First-principles data

Ti₃TaW₄ in #35 was studied in DFT (PBEsol), where its DOS near EF (about ±0.2 eV) equals 1.173 states/eV per atom, its G_VRH equals 72.37 GPa, its Hill-averaged Young's modulus equals 195.3 GPa, its Poisson's ratio (Hill) equals 0.350, its polycrystalline longitudinal sound velocity equals 4.763 km/s and its transverse acoustic velocity vT in polycrystalline form equals 2.290 km/s.
Within HSE06 hybrid DFT, Se at the O position (site 3 of 3) in ditantalum pentoxide in #65 (3.33% Se substitution) is found to have a lattice parameter along the a axis of 3.815 angstrom, a b of 13.23 angstrom, a c-axis length of 3.820 angstrom, a mean dopant-site bond length (CN = 2) of 2.566 angstrom and a volumetric strain based on volume per atom of 0.328 %.
Within r²SCAN+SOC, Ru₃PtAl₄ in #166 (remark: doubtful: it includes the strain energy of another functional's geometry) is found to have a formation energy of -0.90 eV/atom.
The (0 1 0) facet of Bi₂S₂Se in #71 (slab thickness = 5.5 Å) was studied in HSE06 hybrid DFT, where its VBM depth below vacuum equals 5.76 eV.